{"formula": "CsEu(SeO4)2", "sg": "R-3", "xc": "r²SCAN", "electron mass (in the ab plane) [m_e]": 45}
{"formula": "DyMn4Al8 intermetallic", "sg": "I4/mmm", "xc": "r²SCAN", "states at the Fermi level [per eV per atom]": 0.30}
{"formula": "Rb2Cu3NiF12 (rubidium copper nickel fluoride)", "sg": "C2", "xc": "r2SCAN+U", "nearest neighbours (Cu–F) [Å]": 1.87, "nearest neighbours (Ni–F) [Å]": 1.97, "nearest neighbours (Rb–F) [Å]": 2.99}
{"formula": "C26H36N2O4", "sg": "P-1", "xc": "r2SCAN+rVV10", "electrons per atom (filled shells, C 2p)": 2.8, "band centre from the valence band top (filled shells, C 2p) [eV]": -5.23, "electrons per atom (filled shells, H 1s)": 0.7, "band centre from the valence band top (filled shells, H 1s) [eV]": -5.60, "electrons per atom (filled shells, O 2p)": 4.5, "band centre from the valence band top (filled shells, O 2p) [eV]": -4.96}